crystal & symmetry & functional & result \\
\hline
orthorhombic LiCu2F5 (lithium copper fluoride) & Cmcm & HSE & magnetic moment per atom 0.2 μ_B/atom \\
orthorhombic PtNiGeSi & Pmc2_1 & MACE-MPA-0 (machine-learned potential) & GH 59.54 GPa; E_Hill 157.0 GPa \\